tetragonal PdIrGe [P4/nmm, No. 129]; PBEsol; Drude plasma energy (mean over directions) 4.513 eV; Drude plasma energy (in the basal plane) 4.821 eV; Drude plasma energy (along c) 3.823 eV; resistivity times mean free path, ρλ (mean over directions) 10.85 10⁻¹⁶ Ω m²; resistivity times mean free path, ρλ (in the basal plane) 9.932 10⁻¹⁶ Ω m²; resistivity times mean free path, ρλ (along c) 13.33 10⁻¹⁶ Ω m²